Computed values

compound  symmetry  case  theory  calculated E_gap [eV]
Sc2Pt3Si2  Pbam  (010) surface, 13.0 Å film  r2SCAN+rVV10  0.00